First-principles data

a-InZnO (In:Zn = 5:1), In atom (bonded to 5 O; 3.01 Å from the defect) at interstitial H (charge +1; as a hydroxyl; nearest metals Zn at 2.5 Å, In at 2.6 Å, In at 2.6 Å, In at 3.0 Å and Zn at 3.2 Å) | DFT (r2SCAN) (remark: not checked against measurements; a learned potential made the glass; without the cell's charged background, about 0.2 eV higher per unit of positive charge; with the core hole its sign may differ) | initial-state In 1s binding-energy shift (relative to its element's mean in the defect-free film): -0.08 eV | initial-state In 1s binding-energy shift (relative to the same atom without the defect): 0.09 eV
a-InGaO (In:Ga = 1:2), In atom (bonded to 5 O; 3.42 Å from the defect) at an O vacancy holding one H (charge -1; as H on metal; the missing O was bonded to 2 In and 1 Ga; nearest metals In at 1.6 Å, Ga at 1.8 Å, In at 2.5 Å, Ga at 3.1 Å and Ga at 3.3 Å) | DFT (r2SCAN) (remark: not checked against measurements; a learned potential made the glass; metals trap two of the electrons, and in HSE06 such forms are almost never as stable as charge +1; without the cell's charged background, about 0.2 eV higher per unit of positive charge; with the core hole its sign may differ) | initial-state In 1s binding-energy shift (relative to its element's mean in the defect-free film): -0.01 eV | initial-state In 1s binding-energy shift (relative to the same atom without the defect): -0.09 eV
amorphous In-Zn oxide (In:Zn = 2:1), In atom (with a share of the trapped electrons; neighbours O at 2.20, 2.22, 2.23 and 2.40 Å; nearest metal In at 2.94 Å; 3.37 Å from the defect) at interstitial H (charge -1; as a hydroxyl; nearest metals In at 2.4 Å, In at 2.7 Å, In at 2.7 Å, In at 3.3 Å and In at 3.4 Å) | DFT (r2SCAN) (remark: not checked against measurements; a learned potential made the glass; it may ionize in a larger cell; metals trap two of the electrons, and in HSE06 such forms are almost never as stable as charge +1; without the cell's charged background, about 0.2 eV higher per unit of positive charge; with the core hole its sign may differ) | initial-state In 1s binding-energy shift (relative to its element's mean in the defect-free film): 0.38 eV | initial-state In 1s binding-energy shift (relative to the same atom without the defect): 0.29 eV